Computed values

crystal, case, functional, mean bond length from Pd to the ligand's carboxyl O [Å], mean bond length from Pd to water [Å], number of hydrogen bonds donated to the outer waters, number of hydrogen bonds accepted from the outer waters
water-solvated [Pd(C3H2O4)(H2O)2] complex, "square planar, singlet, ligand bound by 2 carboxyl O; ligand, in any protonation state: malonate", B3LYP-D4/C-PCM with 12 explicit outer waters, 1.986, 2.058, 4, 5